Computed values

At the r²SCAN+U level, NaUTiO5 (C2/c, No. 15) shows an electron density of states mass of 7.0 m_e, an effective density of conduction states at 300 K of 4.7e+20 per cm³, a distance to the next conduction band of its spin of 0.01 eV, a hole density of states mass of 42 m_e, an effective density of valence states at 300 K of 6.9e+21 per cm³ and a distance to the next valence band of its spin of 1.31 eV.

At the r2SCAN level, KSbB2O6 (Cc) shows an electron density of states mass of 0.65 m_e, an effective density of conduction states at 300 K of 1.3e+19 per cm³, a distance to the next conduction band of 2.63 eV, a hole mass of 5.2 m_e, a hole density of states mass of 5.6 m_e and an effective density of valence states at 300 K of 3.3e+20 per cm³.

According to r2SCAN, SrAgScSe3 (P21/m, No. 11) has an electron density of states mass of 0.73 m_e, an effective density of conduction states at 300 K of 1.6e+19 per cm³, a distance to the next conduction band of 0.28 eV, a hole mass of 0.65 m_e, a hole density of states mass of 0.96 m_e and an effective density of valence states at 300 K of 2.4e+19 per cm³.

According to r2SCAN, Ba2Zn7F18 (P-1) has an electron density of states mass of 0.50 m_e, an effective density of conduction states at 300 K of 8.9e+18 per cm³, a distance to the next conduction band of 2.55 eV, a hole mass of 9.0 m_e, a hole density of states mass of 13 m_e and an effective density of valence states at 300 K of 1.2e+21 per cm³.

According to r²SCAN+rVV10, CsTlMgBr6 (P312, No. 149) has an electron density of states mass of 0.97 m_e, an effective density of conduction states at 300 K of 2.4e+19 per cm³, a distance to the next conduction band of 3.35 eV, a hole mass of 3.3 m_e, a hole density of states mass of 14 m_e and an effective density of valence states at 300 K of 1.3e+21 per cm³.

According to r²SCAN+U, Rb3CeU2O9 (P3m1) has an electron density of states mass of 32 m_e, an effective density of conduction states at 300 K of 4.6e+21 per cm³, a distance to the next conduction band of its spin of 0.13 eV, a distance to the conduction bottom of the other spin of 0.02 eV, a hole density of states mass of 23 m_e and an effective density of valence states at 300 K of 2.8e+21 per cm³.

According to r²SCAN+rVV10, K2AuAs (Cmcm) has an electron density of states mass of 0.42 m_e, an effective density of conduction states at 300 K of 6.8e+18 per cm³, a distance to the next conduction band of 0.50 eV, a hole mass of 2.4 m_e, a hole density of states mass of 3.4 m_e and an effective density of valence states at 300 K of 1.6e+20 per cm³.

At the r²SCAN+U+rVV10 level, Fr2MnI5 (I4mm, No. 107) shows an electron density of states mass of 2.0 m_e, an effective density of conduction states at 300 K of 7.3e+19 per cm³, a distance to the next conduction band of its spin of 3.64 eV, a distance to the conduction bottom of the other spin of 2.76 eV, a hole mass of 1.1 m_e and a hole density of states mass of 3.5 m_e.

According to r²SCAN+rVV10, Fr2TeS2 (Cmc21, No. 36) has an electron density of states mass of 1.4 m_e, an effective density of conduction states at 300 K of 4.1e+19 per cm³, a distance to the next conduction band of 0.24 eV, a hole mass of 3.8 m_e, a hole density of states mass of 5.0 m_e and an effective density of valence states at 300 K of 2.8e+20 per cm³.

At the r2SCAN level, CaLaCuSe2S (Cmcm, No. 63) shows an electron density of states mass of 0.93 m_e, an effective density of conduction states at 300 K of 2.3e+19 per cm³, a distance to the next conduction band of 0.25 eV, a hole mass of 1.8 m_e, a hole density of states mass of 2.1 m_e and an effective density of valence states at 300 K of 7.4e+19 per cm³.

At the r²SCAN+U+rVV10 level, Na2InVCl6 (P1, No. 1) shows an electron density of states mass of 4.4 m_e, an effective density of conduction states at 300 K of 2.3e+20 per cm³, a distance to the next conduction band of its spin of 1.36 eV, a distance to the conduction bottom of the other spin of 1.28 eV, a hole mass of 2.8 m_e and a hole density of states mass of 3.0 m_e.

At the r2SCAN level, Ce5Y2O13 (R3m, No. 160) shows an electron density of states mass of 13 m_e, an effective density of conduction states at 300 K of 1.2e+21 per cm³, a distance to the next conduction band of 0.01 eV, a hole mass of 7.2 m_e, a hole density of states mass of 17 m_e and an effective density of valence states at 300 K of 1.8e+21 per cm³.

At the r²SCAN+U level, FrEuW2O8 (C2/c, No. 15) shows an electron density of states mass of 7.8 m_e, an effective density of conduction states at 300 K of 5.5e+20 per cm³, a distance to the next conduction band of its spin of 0.01 eV, a distance to the conduction bottom of the other spin of 3.68 eV, a hole mass of 2.4 m_e and a hole density of states mass of 1.5 m_e.

According to r²SCAN+rVV10, BaUP2S8 (P42/mbc) has an electron density of states mass of 8.2 m_e, an effective density of conduction states at 300 K of 5.9e+20 per cm³, a distance to the next conduction band of its spin of 0.00 eV, a distance to the conduction bottom of the other spin of 0.88 eV, a hole mass of 13 m_e and a hole density of states mass of 7.6 m_e.

At the r²SCAN+U level, purpurite (manganese(III) orthophosphate) shows an electron density of states mass of 2.1 m_e, an effective density of conduction states at 300 K of 7.9e+19 per cm³, a distance to the next conduction band of its spin of 0.03 eV, a distance to the conduction bottom of the other spin of 2.04 eV, a hole mass of 3.5 m_e and a hole density of states mass of 3.8 m_e.

According to r²SCAN+rVV10, MgCdTe2 (Pm, No. 6) has an electron density of states mass of 0.16 m_e, an effective density of conduction states at 300 K of 1.6e+18 per cm³, a distance to the next conduction band of 0.66 eV, a hole mass of 0.69 m_e, a hole density of states mass of 1.1 m_e and an effective density of valence states at 300 K of 2.8e+19 per cm³.

According to r2SCAN, potassium metaphosphate (Pnma, No. 62) has an electron density of states mass of 0.54 m_e, an effective density of conduction states at 300 K of 1e+19 per cm³, a distance to the next conduction band of 0.85 eV, a hole mass of 4.9 m_e, a hole density of states mass of 9.3 m_e and an effective density of valence states at 300 K of 7.1e+20 per cm³.

At the r²SCAN+rVV10 level, Cs3AgMg2Br8 (P-3m1) shows an electron density of states mass of 0.42 m_e, an effective density of conduction states at 300 K of 6.7e+18 per cm³, a distance to the next conduction band of 1.58 eV, a hole mass of 4.5 m_e, a hole density of states mass of 9.8 m_e and an effective density of valence states at 300 K of 7.7e+20 per cm³.

According to r2SCAN, NdPm2SmN4 (P2/m, No. 10) has an electron density of states mass of 0.40 m_e, an effective density of conduction states at 300 K of 6.3e+18 per cm³, a distance to the next conduction band of 0.00 eV, a hole mass of 0.48 m_e, a hole density of states mass of 1.1 m_e and an effective density of valence states at 300 K of 3.1e+19 per cm³.

According to r2SCAN, TaNbFe2Sb2 (Pm, No. 6) has an electron density of states mass of 0.44 m_e, an effective density of conduction states at 300 K of 7.2e+18 per cm³, a distance to the next conduction band of 0.07 eV, a hole mass of 1.0 m_e, a hole density of states mass of 3.2 m_e and an effective density of valence states at 300 K of 1.4e+20 per cm³.

According to r²SCAN+rVV10, Ba2TeS (P63/mmc, No. 194) has an electron density of states mass of 1.2 m_e, an effective density of conduction states at 300 K of 3.4e+19 per cm³, a distance to the next conduction band of 0.34 eV, a hole mass of 0.99 m_e, a hole density of states mass of 1.5 m_e and an effective density of valence states at 300 K of 4.6e+19 per cm³.

According to r²SCAN+rVV10, Tl3IBrF (P21/m, No. 11) has an electron density of states mass of 1.4 m_e, an effective density of conduction states at 300 K of 4.2e+19 per cm³, a distance to the next conduction band of 0.09 eV, a hole mass of 0.93 m_e, a hole density of states mass of 2.4 m_e and an effective density of valence states at 300 K of 9.5e+19 per cm³.

According to r2SCAN, CsPuF3 (C2/m, No. 12) has an electron density of states mass of 11 m_e, an effective density of conduction states at 300 K of 9.6e+20 per cm³, a distance to the next conduction band of its spin of 0.00 eV, a hole mass of 6.6 m_e, a hole density of states mass of 8.7 m_e and an effective density of valence states at 300 K of 6.4e+20 per cm³.

According to r2SCAN, caesium lithium sulphate (P21/c, No. 14) has an electron density of states mass of 0.54 m_e, an effective density of conduction states at 300 K of 9.8e+18 per cm³, a distance to the next conduction band of 0.92 eV, a hole mass of 15 m_e, a hole density of states mass of 14 m_e and an effective density of valence states at 300 K of 1.3e+21 per cm³.